First-principles data

According to r2SCAN, the (102) surface of Ba₂InO₃F (P4/nmm) (O termination above In (out of InO), a half layer of Ba, O, O (out of InO) and F, from the bulk band edges) has a valence band maximum below the vacuum level of 3.71 eV.